[r2SCAN] Y3Rh5Ga2 (space group P4/mbm, tetragonal): computed E_g = 0.00 eV
[HSE06] BaPO3F (space group P21/c): computed E_g = 7.32 eV